formula & symmetry & theory & remark & CH$_4$ dissociation final-state energy E$_{FS}$ (adjacent fragments, ML potential energies and geometries) [eV] \\
\hline
HoCoC(101) slab & P4$_2$/mmc, tetragonal & PET-MAD, on structures that it relaxed and DFT didn't & on (101), C next to Ho, H to Co and Ho & 0.03 \\